DFT results

With r2SCAN+rVV10, we obtain for Sr-Zr co-doped h-BN-like AlN (8.33% Sr, 8.33% Zr of cation sites), constrained to be planar (stress-free, one quasi-random Al40Sr4Zr4N48 cell) a mean Bader net atomic charge on aluminum of 2.50 e, a mean Bader net atomic charge on strontium of 1.38 e, a mean Bader net atomic charge on zirconium of 2.33 e and a mean Bader net atomic charge on nitrogen of -2.40 e.

Calculations on sphalerite-structure AlN:(Sr,Ge) with 16.7 at.% Sr and 16.7 at.% Ge relative to all cations (stress-free, one quasi-random Al32Sr8Ge8N48 cell) with r2SCAN+rVV10 yield a mean Bader net atomic charge on aluminum of 2.48 e, a mean Bader net atomic charge on germanium of 1.98 e, a mean Bader net atomic charge on strontium of 1.42 e and a mean Bader net atomic charge on nitrogen of -2.22 e.